Computed values

At the rSCAN level, rhombohedral Sr3In3SnGe2H3 (R3) (remark: doubtful: it includes the strain energy of another functional's geometry) shows an energy of mixing from SrInGeH and SrInSnH in the P3m1 structure of 2.652 meV/atom.